Relaxed structures from a DFT study of these cases, among others:
- a bilayer of GaSe-type GaInSe2 (Se-In-Ga-Se from the bottom) on ZrSe2 in AbC AccA stacking; sites lettered from the bottom, anions in capitals, strained to a common lattice
- a bilayer of GaSe-type GaInSe2 (Se-In-Ga-Se from the bottom) on ZrSe2 in AbC BaaB stacking; sites lettered from the bottom, anions in capitals, strained to a common lattice
- a bilayer of GaSe-type GaInSe2 (Se-In-Ga-Se from the bottom) on ZrSe2 midway between AbC AccA and AbC BaaB stacking; sites lettered from the bottom, anions in capitals, strained to a common lattice
- a bilayer of GaSe-type GaInSe2 (Se-In-Ga-Se from the bottom) on ZrSe2 in AbC CbbC stacking; sites lettered from the bottom, anions in capitals, strained to a common lattice
- a bilayer of GaSe-type GaInSe2 (Se-In-Ga-Se from the bottom) on ZrSe2 sliding from AbC AccA to AbC BaaB stacking; sites lettered from the bottom, anions in capitals, strained to a common lattice
- a bilayer of GaSe-type GaInSe2 (Se-In-Ga-Se from the bottom) on ZrSe2 with its upper layer shifted 1/6 of the cell's long diagonal from AbC CbbC stacking; sites lettered from the bottom, anions in capitals, strained to a common lattice
- a bilayer of GaSe-type GaInSe2 (Se-In-Ga-Se from the bottom) on ZrSe2 with its upper layer shifted 5/12 of the cell's long diagonal from AbC CbbC stacking; sites lettered from the bottom, anions in capitals, strained to a common lattice
- a bilayer of GaSe-type GaInSe2 (Se-In-Ga-Se from the bottom) on ZrSe2 with its upper layer shifted 7/12 of the cell's long diagonal from AbC CbbC stacking; sites lettered from the bottom, anions in capitals, strained to a common lattice

They can include metastable forms, forms that only their symmetry keeps from distorting, and reference structures, such as a clean host or a free molecule. Many lattices were held, and may come from another functional.

A free-standing sheet (1 Ga, 1 In, 4 Se and 1 Zr atoms), relaxed in r2SCAN+rVV10:
7
Lattice="3.3188 -1.9161 0 3.3188 1.9161 0 0 0 26" pbc="T T F"
Se 0 0 7.018
Zr 2.213 0 8.568
Se 4.425 0 10.117
Se 4.425 0 13.862
In 2.213 0 15.235
Ga 2.213 0 17.848
Se 4.425 0 18.982

A free-standing sheet (1 Ga, 1 In, 4 Se and 1 Zr atoms), relaxed in r2SCAN+rVV10 with the layers' lateral shift held:
7
Lattice="3.3188 -1.9161 0 3.3188 1.9161 0 0 0 26" pbc="T T F"
Se 0.001 0 7.153
Zr 2.216 0 8.703
Se 4.421 0 10.253
Se 5.548 0 13.739
In 3.331 0 15.113
Ga 3.304 0 17.725
Se 5.517 0 18.86

A free-standing sheet (1 Ga, 1 In, 4 Se and 1 Zr atoms), relaxed in r2SCAN+rVV10:
7
Lattice="3.3188 -1.9161 0 3.3188 1.9161 0 0 0 26" pbc="T T F"
Se 0 0 7.309
Zr 2.213 0 8.859
Se 4.425 0 10.41
Se 0 0 13.553
In 4.425 0 14.925
Ga 4.425 0 17.538
Se 0 0 18.673

A free-standing sheet (1 Ga, 1 In, 4 Se and 1 Zr atoms), relaxed in r2SCAN+rVV10 with the layers' lateral shift held:
7
Lattice="3.3188 -1.9161 0 3.3188 1.9161 0 0 0 26" pbc="T T F"
Se 6.636 0 7.285
Zr 2.212 0 8.835
Se 4.427 0 10.386
Se 0.542 0 13.589
In 4.968 0 14.962
Ga 4.989 0 17.575
Se 0.564 0 18.709

A free-standing sheet (1 Ga, 1 In, 4 Se and 1 Zr atoms), relaxed in r2SCAN+rVV10 with the layers' lateral shift held:
7
Lattice="3.3188 -1.9161 0 3.3188 1.9161 0 0 0 26" pbc="T T F"
Se 0 0 7.249
Zr 2.212 0 8.799
Se 4.425 0 10.35
Se 1.102 0 13.622
In 5.526 0 14.995
Ga 5.536 0 17.608
Se 1.111 0 18.743

A free-standing sheet (1 Ga, 1 In, 4 Se and 1 Zr atoms), relaxed in r2SCAN+rVV10 with the layers' lateral shift held:
7
Lattice="3.3188 -1.9161 0 3.3188 1.9161 0 0 0 26" pbc="T T F"
Se 0 0 7.253
Zr 2.213 0 8.802
Se 4.424 0 10.354
Se 1.663 0 13.613
In 6.085 0 14.986
Ga 6.082 0 17.599
Se 1.657 0 18.734

A free-standing sheet (1 Ga, 1 In, 4 Se and 1 Zr atoms), relaxed in r2SCAN+rVV10:
7
Lattice="3.3188 -1.9161 0 3.3188 1.9161 0 0 0 26" pbc="T T F"
Se 0 0 7.265
Zr 2.213 0 8.815
Se 4.425 0 10.366
Se 2.213 0 13.586
In 0 0 14.958
Ga 0 0 17.571
Se 2.213 0 18.705

A free-standing sheet (1 Ga, 1 In, 4 Se and 1 Zr atoms), relaxed in r2SCAN+rVV10 with the layers' lateral shift held:
7
Lattice="3.3188 -1.9161 0 3.3188 1.9161 0 0 0 26" pbc="T T F"
Se 6.637 0 7.141
Zr 2.21 0 8.691
Se 4.429 0 10.241
Se 3.304 0 13.748
In 1.095 0 15.122
Ga 1.119 0 17.734
Se 3.332 0 18.869

A free-standing sheet (1 Ga, 1 In, 4 Se and 1 Zr atoms), relaxed in rev-vdW-DF2:
7
Lattice="3.3204 -1.917 0 3.3204 1.917 0 0 0 26" pbc="T T F"
Se 0 0 7.031
Zr 2.214 0 8.592
Se 4.427 0 10.152
Se 4.427 0 13.78
In 2.214 0 15.189
Ga 2.214 0 17.818
Se 4.427 0 18.986

A free-standing sheet (1 Ga, 1 In, 4 Se and 1 Zr atoms), relaxed in rev-vdW-DF2 with the layers' lateral shift held:
7
Lattice="3.3204 -1.917 0 3.3204 1.917 0 0 0 26" pbc="T T F"
Se 0 0 7.162
Zr 2.218 0 8.723
Se 4.423 0 10.284
Se 5.555 0 13.661
In 3.338 0 15.07
Ga 3.301 0 17.698
Se 5.515 0 18.866

A free-standing sheet (1 Ga, 1 In, 4 Se and 1 Zr atoms), relaxed in rev-vdW-DF2:
7
Lattice="3.3204 -1.917 0 3.3204 1.917 0 0 0 26" pbc="T T F"
Se 0 0 7.308
Zr 2.214 0 8.869
Se 4.427 0 10.433
Se 0 0 13.481
In 4.427 0 14.89
Ga 4.427 0 17.518
Se 0 0 18.686

A free-standing sheet (1 Ga, 1 In, 4 Se and 1 Zr atoms), relaxed in rev-vdW-DF2 with the layers' lateral shift held:
7
Lattice="3.3204 -1.917 0 3.3204 1.917 0 0 0 26" pbc="T T F"
Se 6.64 0 7.288
Zr 2.213 0 8.849
Se 4.429 0 10.412
Se 0.541 0 13.515
In 4.97 0 14.924
Ga 4.992 0 17.552
Se 0.565 0 18.72

A free-standing sheet (1 Ga, 1 In, 4 Se and 1 Zr atoms), relaxed in rev-vdW-DF2 with the layers' lateral shift held:
7
Lattice="3.3204 -1.917 0 3.3204 1.917 0 0 0 26" pbc="T T F"
Se 0 0 7.248
Zr 2.214 0 8.809
Se 4.427 0 10.372
Se 1.101 0 13.551
In 5.527 0 14.96
Ga 5.54 0 17.589
Se 1.113 0 18.756

A free-standing sheet (1 Ga, 1 In, 4 Se and 1 Zr atoms), relaxed in rev-vdW-DF2 with the layers' lateral shift held:
7
Lattice="3.3204 -1.917 0 3.3204 1.917 0 0 0 26" pbc="T T F"
Se 0 0 7.253
Zr 2.215 0 8.813
Se 4.426 0 10.376
Se 1.663 0 13.542
In 6.088 0 14.95
Ga 6.086 0 17.579
Se 1.658 0 18.747

A free-standing sheet (1 Ga, 1 In, 4 Se and 1 Zr atoms), relaxed in rev-vdW-DF2:
7
Lattice="3.3204 -1.917 0 3.3204 1.917 0 0 0 26" pbc="T T F"
Se 0 0 7.268
Zr 2.214 0 8.828
Se 4.427 0 10.392
Se 2.214 0 13.513
In 0 0 14.92
Ga 0 0 17.548
Se 2.214 0 18.716

A free-standing sheet (1 Ga, 1 In, 4 Se and 1 Zr atoms), relaxed in rev-vdW-DF2 with the layers' lateral shift held:
7
Lattice="3.3204 -1.917 0 3.3204 1.917 0 0 0 26" pbc="T T F"
Se -0.001 0 7.146
Zr 2.21 0 8.707
Se 4.431 0 10.269
Se 3.305 0 13.672
In 1.096 0 15.081
Ga 1.12 0 17.711
Se 3.334 0 18.878

A free-standing sheet (1 Ga, 1 In, 4 Se and 1 Zr atoms), relaxed in optB86b-vdW:
7
Lattice="3.3136 -1.9131 0 3.3136 1.9131 0 0 0 26" pbc="T T F"
Se 0 0 7.028
Zr 2.209 0 8.593
Se 4.418 0 10.156
Se 4.418 0 13.783
In 2.209 0 15.195
Ga 2.209 0 17.819
Se 4.418 0 18.989

A free-standing sheet (1 Ga, 1 In, 4 Se and 1 Zr atoms), relaxed in optB86b-vdW with the layers' lateral shift held:
7
Lattice="3.3136 -1.9131 0 3.3136 1.9131 0 0 0 26" pbc="T T F"
Se 0.001 0 7.158
Zr 2.213 0 8.723
Se 4.414 0 10.287
Se 5.545 0 13.665
In 3.332 0 15.077
Ga 3.293 0 17.7
Se 5.502 0 18.87

A free-standing sheet (1 Ga, 1 In, 4 Se and 1 Zr atoms), relaxed in optB86b-vdW:
7
Lattice="3.3136 -1.9131 0 3.3136 1.9131 0 0 0 26" pbc="T T F"
Se 0 0 7.304
Zr 2.209 0 8.868
Se 4.418 0 10.435
Se 0 0 13.486
In 4.418 0 14.897
Ga 4.418 0 17.521
Se 0 0 18.69

A free-standing sheet (1 Ga, 1 In, 4 Se and 1 Zr atoms), relaxed in optB86b-vdW with the layers' lateral shift held:
7
Lattice="3.3136 -1.9131 0 3.3136 1.9131 0 0 0 26" pbc="T T F"
Se 6.626 0 7.283
Zr 2.209 0 8.848
Se 4.42 0 10.414
Se 0.54 0 13.521
In 4.959 0 14.932
Ga 4.983 0 17.555
Se 0.564 0 18.725

A free-standing sheet (1 Ga, 1 In, 4 Se and 1 Zr atoms), relaxed in optB86b-vdW with the layers' lateral shift held:
7
Lattice="3.3136 -1.9131 0 3.3136 1.9131 0 0 0 26" pbc="T T F"
Se 0 0 7.244
Zr 2.209 0 8.808
Se 4.418 0 10.375
Se 1.098 0 13.555
In 5.516 0 14.967
Ga 5.529 0 17.591
Se 1.111 0 18.76

A free-standing sheet (1 Ga, 1 In, 4 Se and 1 Zr atoms), relaxed in optB86b-vdW with the layers' lateral shift held:
7
Lattice="3.3136 -1.9131 0 3.3136 1.9131 0 0 0 26" pbc="T T F"
Se 0 0 7.249
Zr 2.21 0 8.812
Se 4.417 0 10.379
Se 1.66 0 13.546
In 6.076 0 14.958
Ga 6.073 0 17.581
Se 1.655 0 18.751

A free-standing sheet (1 Ga, 1 In, 4 Se and 1 Zr atoms), relaxed in optB86b-vdW:
7
Lattice="3.3136 -1.9131 0 3.3136 1.9131 0 0 0 26" pbc="T T F"
Se 0 0 7.263
Zr 2.209 0 8.826
Se 4.418 0 10.393
Se 2.209 0 13.518
In 0 0 14.929
Ga 0 0 17.552
Se 2.209 0 18.721

A free-standing sheet (1 Ga, 1 In, 4 Se and 1 Zr atoms), relaxed in optB86b-vdW with the layers' lateral shift held:
7
Lattice="3.3136 -1.9131 0 3.3136 1.9131 0 0 0 26" pbc="T T F"
Se 6.626 0 7.144
Zr 2.206 0 8.709
Se 4.422 0 10.273
Se 3.297 0 13.675
In 1.092 0 15.087
Ga 1.119 0 17.711
Se 3.328 0 18.881

A free-standing sheet (1 Ga, 1 In, 4 Se and 1 Zr atoms), relaxed in LDA:
7
Lattice="3.2617 -1.8831 0 3.2617 1.8831 0 0 0 26" pbc="T T F"
Se 0 0 7.153
Zr 2.174 0 8.701
Se 4.349 0 10.249
Se 4.349 0 13.768
In 2.174 0 15.158
Ga 2.174 0 17.733
Se 4.349 0 18.879

A free-standing sheet (1 Ga, 1 In, 4 Se and 1 Zr atoms), relaxed in LDA with the layers' lateral shift held:
7
Lattice="3.2617 -1.8831 0 3.2617 1.8831 0 0 0 26" pbc="T T F"
Se 0 0 7.289
Zr 2.177 0 8.837
Se 4.346 0 10.386
Se 5.452 0 13.645
In 3.275 0 15.036
Ga 3.247 0 17.611
Se 5.422 0 18.757

A free-standing sheet (1 Ga, 1 In, 4 Se and 1 Zr atoms), relaxed in LDA:
7
Lattice="3.2617 -1.8831 0 3.2617 1.8831 0 0 0 26" pbc="T T F"
Se 0 0 7.455
Zr 2.174 0 9.003
Se 4.349 0 10.557
Se 0 0 13.453
In 4.349 0 14.843
Ga 4.349 0 17.418
Se 0 0 18.564

A free-standing sheet (1 Ga, 1 In, 4 Se and 1 Zr atoms), relaxed in LDA with the layers' lateral shift held:
7
Lattice="3.2617 -1.8831 0 3.2617 1.8831 0 0 0 26" pbc="T T F"
Se 6.523 0 7.427
Zr 2.174 0 8.975
Se 4.35 0 10.528
Se 0.531 0 13.491
In 4.882 0 14.882
Ga 4.904 0 17.457
Se 0.555 0 18.603

A free-standing sheet (1 Ga, 1 In, 4 Se and 1 Zr atoms), relaxed in LDA with the layers' lateral shift held:
7
Lattice="3.2617 -1.8831 0 3.2617 1.8831 0 0 0 26" pbc="T T F"
Se 0 0 7.388
Zr 2.175 0 8.935
Se 4.349 0 10.488
Se 1.079 0 13.527
In 5.428 0 14.918
Ga 5.444 0 17.493
Se 1.095 0 18.639

A free-standing sheet (1 Ga, 1 In, 4 Se and 1 Zr atoms), relaxed in LDA with the layers' lateral shift held:
7
Lattice="3.2617 -1.8831 0 3.2617 1.8831 0 0 0 26" pbc="T T F"
Se 0 0 7.389
Zr 2.175 0 8.935
Se 4.348 0 10.489
Se 1.631 0 13.522
In 5.978 0 14.912
Ga 5.981 0 17.486
Se 1.632 0 18.632

A free-standing sheet (1 Ga, 1 In, 4 Se and 1 Zr atoms), relaxed in LDA:
7
Lattice="3.2617 -1.8831 0 3.2617 1.8831 0 0 0 26" pbc="T T F"
Se 0 0 7.399
Zr 2.174 0 8.944
Se 4.349 0 10.499
Se 2.174 0 13.497
In 0 0 14.886
Ga 0 0 17.461
Se 2.174 0 18.607

A free-standing sheet (1 Ga, 1 In, 4 Se and 1 Zr atoms), relaxed in LDA with the layers' lateral shift held:
7
Lattice="3.2617 -1.8831 0 3.2617 1.8831 0 0 0 26" pbc="T T F"
Se 0 0 7.271
Zr 2.173 0 8.819
Se 4.351 0 10.368
Se 3.253 0 13.659
In 1.081 0 15.049
Ga 1.095 0 17.624
Se 3.269 0 18.77

A free-standing sheet (1 Ga, 1 In, 4 Se and 1 Zr atoms), relaxed in r2SCAN+rVV10 with the layers' lateral shift held:
7
Lattice="3.3188 -1.9161 0 3.3188 1.9161 0 0 0 26" pbc="T T F"
Se 3.319 1.914 7.2
Zr 2.212 -0.002 8.75
Se 4.425 0.004 10.3
Se 1.105 0.46 13.666
In 5.529 0.464 15.04
Ga 5.533 0.496 17.653
Se 1.108 0.496 18.787
